cubic K2SiF6 [Fm-3m] / an estimate of the light of Eu²⁺ (r2SCAN+U ΔSCF and a learned potential's force constants for a structure that it relaxed and DFT didn't) / estimated ΔE_Stokes(Eu²⁺): 0.18 eV / predicted full width at half maximum of Eu²⁺ emission at room temperature: 164 meV
calcium magnesium orthosilicate olivine / an estimate of Eu²⁺'s light (r2SCAN+U ΔSCF and a learned potential's force constants) / estimated ΔE_Stokes(Eu²⁺): 0.48 eV / predicted full width at half maximum of Eu²⁺ emission at room temperature: 305 meV
strontium thioaluminate [P21/c, no. 14] / an estimate of Eu²⁺'s light (r2SCAN+U ΔSCF and a learned potential's force constants) / estimated ΔE_Stokes(Eu²⁺): 0.21 eV / predicted full width at half maximum of Eu²⁺ emission at room temperature: 180 meV
KBa4B3N6 [R-3m] / an estimate of the light of Eu²⁺ (r2SCAN+U ΔSCF and a learned potential's force constants for a structure that it relaxed and DFT didn't) / estimated ΔE_Stokes(Eu²⁺): 0.30 eV / predicted full width at half maximum of Eu²⁺ emission at room temperature: 229 meV
RbKSi2H6 [R-3m, no. 166] / r2SCAN+U ΔSCF estimate (by force constants at a structure that a learned potential relaxed and DFT didn't) / estimated ΔE_Stokes(Eu²⁺): 0.46 eV / predicted full width at half maximum of Eu²⁺ emission at room temperature: 285 meV
Ba3(BO3)P [P63/mmc] / an estimate of the light of Eu²⁺ (r2SCAN+U ΔSCF and a learned potential's force constants for a structure that it relaxed and DFT didn't) / estimated ΔE_Stokes(Eu²⁺): 0.32 eV / predicted full width at half maximum of Eu²⁺ emission at room temperature: 231 meV
calcium silicon nitride [I-42d, no. 122] / an estimate of Eu²⁺'s light (r2SCAN+U ΔSCF and a learned potential's force constants) / estimated ΔE_Stokes(Eu²⁺): 0.19 eV / predicted full width at half maximum of Eu²⁺ emission at room temperature: 178 meV
Ca2SiS4 [Pnma] / an estimate of Eu²⁺'s light (r2SCAN+U ΔSCF and a learned potential's force constants) / estimated ΔE_Stokes(Eu²⁺): 0.34 eV / predicted full width at half maximum of Eu²⁺ emission at room temperature: 232 meV